DFT results

| Crystal | Space group | Case | Method | Remark | Result |
|---|---|---|---|---|---|
| Ge3Si3N8 | Imm2 | +3% biaxial strain in the (001) plane | DFT-LDA | without LO-TO splitting | highest optical phonon frequency at Γ 877 cm-1 |
| rock-salt TiN | Fm-3m | +1.5% biaxial strain in the (001) plane, other dimensions held | GGA-PBEsol | - | lowest ω_opt(Γ) (< 0 if imaginary) 486.8 cm-1 |
| orthorhombic Hf3V2N5 | Immm | - | GGA-PBEsol | - | V/N 10.4 A^3/atom |
| orthorhombic ordered PbZr0.5Ti0.5O3 | Pmm2 | -1.5% uniaxial strain along [010] | GGA-PBEsol | - | V/N 13.6 A^3/atom |
| Cd5HgS6 | P3m1 | - | DFT-LDA | - | V/N 24.5 A^3/atom |
| GaBAsSb | Pmm2 | +1.5% uniaxial strain along [100] | GGA-PBE | - | cell length a 3.892 Å; b lattice parameter 3.883 Å; cell parameter along the c axis 5.634 Å; volumetric mass density 5.406 g cm⁻³; average nearest-neighbor distance 2.320 Å; shortest As nearest-neighbour distance 2.253 Å |
| rhombohedral KBiO2 | R-3m | at 2.5 GPa | r²SCAN | - | ΔV/V -3.022 % |
| trigonal SnSi5C6 | P3m1 | - | r²SCAN | - | theoretical Eg (direct) 2.780 eV |